1. dried non-crystalline SiO₂ featuring exposed, strained Si sites and free OH groups at an areal density of 1.4 nm⁻², bis(ethylcyclopentadienyl)ruthenium adsorbed on a full inhibitor layer of aniline (bound by aniline → C6H6N* + H*; 1.4 per nm²), less one molecule per cell,, 1.45 nm² cell: rev-vdW-DF2//r2SCAN+rVV10 (remark: not checked against measurements; crowded by its periodic images; one patch of a glass that a learned potential made; the slab has a lower form) E_ads of the molecule (negative = bound) -1.00 eV
2. hydroxylated wurtzite ZnO(0001) (5.6 bridging OH/nm²), MoO2Cl2 adsorbed on a full inhibitor layer of aniline (bound by aniline + OH* → C6H6N* + H2O; 4.9 per nm²), 1.44 nm² cell, gas at 10 Pa: transition-state theory on optB88-vdW//r2SCAN+rVV10 (remark: not checked against measurements; the polar slab has an unscreened field; with estimated vibrations) common logarithm of the fraction of sites occupied by the intact molecule at equilibrium at 400 °C, disregarding reactions -10.0
3. hydroxylated monoclinic ZrO₂(-111) with 4.5 bridging OH nm⁻², reaction Ru(C6H6)(chd) → Ru(C6H6)* + chd (Ru(C6H6)(chd) = (benzene)(1,3-cyclohexadiene)ruthenium), 1.33 nm² cell, gas at 10 Pa: transition-state theory on rev-vdW-DF2//r2SCAN+rVV10 (remark: not checked against measurements) E_a for desorption of the gaseous product (Arrhenius, 250 °C) 0.41 eV, decadic logarithm of the rate constant for release of the gaseous product from the surface in s⁻¹ at 250 °C 12.6
4. Si(100)-(2×1) surface with one NH₂ and one H per dimer and all NH₂ groups aligned on one side of the row, reaction MoO2Cl2 → MoOCl2* + O*, 1.18 nm² cell, gas at 10 Pa: transition-state theory on optB88-vdW//r2SCAN+rVV10 (remark: r2SCAN+rVV10 missed its lab check on sticking probabilities; an approximate top, which may be no true saddle; its electronic state is in doubt; with estimated vibrations) Arrhenius activation energy of the reaction from the adsorbed state at 250 °C 0.68 eV, log k (base 10, k in s⁻¹) for the surface reaction from the adsorbed state at 250 °C 6.2, base-10 logarithm of the reverse rate coefficient in s⁻¹ at 250 °C -3.8, log10 of the fraction of impinging molecules that react at 250 °C -2.2
5. pristine Ru(0001), reaction [C3H4F3S]* + HfCl4 → Cl* + [C3H4F3S]HfCl3 at a full inhibitor layer of CF3C2H4SH (bound by CF3C2H4SH → C3H4SF3* + ½ H2; 5.7 per nm²), 1.57 nm² cell, gas at 10 Pa: transition-state theory on optB88-vdW//r2SCAN+rVV10 (remark: not checked against measurements; an inhibitor lifts off the surface, over an unknown barrier; from a constrained structure, not a true saddle; includes a rearrangement of the surface; the top may be a constrained point on the way into the layer; with estimated vibrations) log10 of the net turnover frequency in s⁻¹ at 150 °C, neglecting competing reactions -25.2, log10 of the net turnover frequency in s⁻¹ at 250 °C, neglecting competing reactions -20.4, log10 of the net turnover frequency in s⁻¹ at 350 °C, neglecting competing reactions -17.2
6. hydroxylated hexagonal La2O3(0001), with 10.0 OH per nm², reaction HfCl4 → HfCl3* + Cl* at a full inhibitor layer of aniline (bound by aniline + OH* → C6H6N* + H2O; 3.3 per nm²), 1.20 nm² cell, gas at 10 Pa: transition-state theory on r2SCAN+rVV10 (remark: not checked against measurements; a surface atom is drawn up, over an unknown barrier; from a constrained structure, not a true saddle; other bonds change too; the product can fall back, so it assumes a further step that takes 1 s; the slab has a lower form; the surface has many forms, and lower ones may exist; the top may be a constrained point on the way into the layer; with estimated vibrations) log10 of the net turnover frequency in s⁻¹ at 150 °C, neglecting competing reactions -3.3, log10 of the net turnover frequency in s⁻¹ at 250 °C, neglecting competing reactions -4.2, log10 of the net turnover frequency in s⁻¹ at 350 °C, neglecting competing reactions -5.7
7. bare Cu(111) versus amorphous Si3N4 with 4.3 NH2 and 4.3 NH per nm², initial uptake of tris(acetylacetonato)rhodium with no inhibitor, precursor at 10 Pa: transition-state theory on optB88-vdW//r2SCAN+rVV10 (no better than guessing on published processes) (remark: r2SCAN+rVV10 missed its lab check on sticking probabilities; first steps on ideal surfaces, not a film's selectivity; one patch of a glass that a learned potential made; the slab has a lower form; this approach missed its lab check on selectivity; uptake on Cu(111) may be too high; uptake on Si3N4 may be too low) log10 of the ratio of the uptake rate on Cu(111) to that on Si₃N₄ at 150 °C 3.6, log10 of the ratio of the uptake rate on Cu(111) to that on Si₃N₄ at 250 °C 2.7, log10 of the ratio of the uptake rate on Cu(111) to that on Si₃N₄ at 350 °C 2.3
8. bare Mo(110), H2O adsorbed on a full inhibitor layer of pyridine (bound by pyridine → C5H4N* + ½ H2; 4.6 per nm²), 1.54 nm² cell: optB88-vdW//r2SCAN+rVV10 (remark: r2SCAN+rVV10 missed its lab check on layers' densities and losses) E_ads of the molecule (negative = bound) -0.31 eV
9. amorphous Si3N4 with 4.3 NH2 and 4.3 NH per nm², carrying the product of RuCpEt(CO)2 → RuC9H10O2* (with new covalent bonds), reaction Ru(C5H5)Et(CO)2* + H2 → RuH(C5H5)(CO)2* + C2H6, 1.16 nm² cell: HSE06-D3(BJ)//r2SCAN+rVV10 (remark: not checked against measurements; a higher saddle may lie on the way; an approximate top, which may be no true saddle; its edge-sharing tetrahedra may be unusually reactive; one patch of a glass that a learned potential made; the adsorbed and transition states count from slightly different forms of the surface; the reference surface relaxed to a lower form; the slab has a lower form) E_TS − E_IS, with the adsorbed state as initial state (IS) 1.90 eV
10. pristine Cu(111), reaction C4H3S* + H2 → thiophene + H* at a full inhibitor layer of thiophene (bound by thiophene → C4H3S* + ½ H2; 4.7 per nm²), 1.48 nm² cell, gas at 10 Pa: transition-state theory on r2SCAN+rVV10 (remark: this method missed its lab check on layers' densities and losses) decadic logarithm of the rate constant for release of the gaseous product from the surface in s⁻¹ at 250 °C 9.9, log10 of the fraction of impinging molecules that react at 250 °C -11.8
11. a-HfO₂ with a surface OH coverage of 6.7 per nm², reaction O-H* + InMe3 → O-InMe2* + CH4 (InMe3 = trimethylindium) at a full inhibitor layer of butanethiol (bound by BuSH + OH* → C4H9S* + H2O; 3.3 per nm²), less one molecule per cell,, 1.19 nm² cell, gas at 10 Pa: transition-state theory on r2SCAN+rVV10 (remark: not checked against measurements; one patch of a glass that a learned potential made; with estimated vibrations) log10 of the net turnover frequency in s⁻¹ at 150 °C, neglecting competing reactions 2.4, log10 of the net turnover frequency in s⁻¹ at 250 °C, neglecting competing reactions 1.6, log10 of the net turnover frequency in s⁻¹ at 350 °C, neglecting competing reactions 1.1
12. pristine (100) surface of TiN, reaction TiBr4 → TiBr3* + Br* at a full inhibitor layer of butanethiol (bound by BuSH → C4H9S* + ½ H2; 5.6 per nm²), less one molecule per cell,, 1.78 nm² cell: optB88-vdW//r2SCAN+rVV10 (remark: not checked against measurements; other bonds change too; the inhibitors move aside, over an unknown barrier; the reference layer relaxed to a lower form) reaction energy with the products still adsorbed, referenced to the separated reactants -0.45 eV
13. pristine W(110), reaction [C2H5S]* + HfCp(NMe2)3 → NMe2* + [C2H5S]Hf(C5H5)(NMe2)2 (HfCp(NMe2)3 = (cyclopentadienyl)tris(dimethylamido)hafnium) at a full inhibitor layer of ethanethiol (bound by EtSH → C2H5S* + ½ H2; 6.1 per nm²), 1.48 nm² cell, gas at 10 Pa: transition-state theory on r2SCAN+rVV10 (remark: not checked against measurements; from a constrained structure, not a true saddle; with estimated vibrations) log k (base 10, k in s⁻¹) for the surface reaction from the adsorbed state at 250 °C -50.8
14. Si₀.₅Ge₀.₅(100) with Si–Ge dimers each carrying OH on the Si and H on the Ge, the OH alternating sides along the row, reaction O-[C3H9Si]* + Ru(EtCp)2 → O-Ru(EtCp)* + [C3H9Si]EtCp (Ru(EtCp)2 = bis(ethylcyclopentadienyl)ruthenium) at a full inhibitor layer of (dimethylamino)trimethylsilane (bound by SiMe3(NMe2) + H* → SiC3H9* + C2H7N; 3.3 per nm²), 1.22 nm² cell, gas at 10 Pa: transition-state theory on optB88-vdW//r2SCAN+rVV10 (remark: not checked against measurements; from a constrained structure, not a true saddle; one random arrangement of the alloy; the final products' energy is unknown; with estimated vibrations) log10 of the net turnover frequency in s⁻¹ at 150 °C, neglecting competing reactions -70.6, log10 of the net turnover frequency in s⁻¹ at 250 °C, neglecting competing reactions -57.3, log10 of the net turnover frequency in s⁻¹ at 350 °C, neglecting competing reactions -48.2
15. a-Al₂O₃ with a surface OH coverage of 7.2 per nm², reaction O-H* + GaCl3 → O-GaCl2* + HCl at a full inhibitor layer of aniline (bound by aniline + OH* → C6H6N* + H2O; 4.5 per nm²), less one molecule per cell,, 1.11 nm² cell, gas at 10 Pa: transition-state theory on HSE06-D3(BJ)//r2SCAN+rVV10 (remark: not checked against measurements; one patch of a glass that a learned potential made; the slab has a lower form; with estimated vibrations) log10 of the net turnover frequency in s⁻¹ at 150 °C, neglecting competing reactions 3.3, log10 of the net turnover frequency in s⁻¹ at 250 °C, neglecting competing reactions 3.1, log10 of the net turnover frequency in s⁻¹ at 350 °C, neglecting competing reactions 2.4
16. pristine Ir(111), reaction C4H9S* → C4H9* + S* at a full inhibitor layer of butanethiol (bound by BuSH → C4H9S* + ½ H2; 5.7 per nm²), 1.59 nm² cell: optB88-vdW//r2SCAN+rVV10 (remark: r2SCAN+rVV10 missed its lab check on layers' densities and losses) reaction barrier 0.70 eV
17. 4H-SiC(0001) surface with one OH group bonded to each topmost Si, reaction O-H* + Ru(dmbd)(CO)3 → O-Ru(CO)3(dmbd·H)* (Ru(dmbd)(CO)3 = tricarbonyl(2,3-dimethylbutadiene)ruthenium), 0.98 nm² cell: optB88-vdW//r2SCAN+rVV10 (remark: r2SCAN+rVV10 missed its lab check on barriers; on the hexagonally stacked one of this polytype's two terraces) E_TS − E_IS, with the adsorbed state as initial state (IS) 2.05 eV, apparent activation energy relative to the separated reactants 1.30 eV
18. bare Pt(111), reaction Ru(chd)(CO)3 → Ru(chd)(CO)2* + CO* (Ru(chd)(CO)3 = tricarbonyl(1,3-cyclohexadiene)ruthenium), 1.07 nm² cell: RPBE//r2SCAN+rVV10 (remark: r2SCAN+rVV10 missed its lab check on barriers; a higher saddle may lie on the way; an unconfirmed saddle; its electronic state is in doubt) apparent activation energy relative to the separated reactants 0.03 eV
19. pristine Co(0001), tricarbonyl(cycloheptatriene)molybdenum adsorbed, 0.84 nm² cell, gas at 10 Pa: transition-state theory on rev-vdW-DF2//r2SCAN+rVV10 (remark: this method missed its lab check on desorption) common logarithm of the fraction of sites occupied by the intact molecule at equilibrium at 250 °C, disregarding reactions 0.0